| formula | space group | case | method | volume [Å^3/atom] |
|---|---|---|---|---|
| W$_2$AgLaO$_8$ | I$\bar{4}$ | +1% axial strain in the [110] direction | DFT-HSE06 | 14.3 |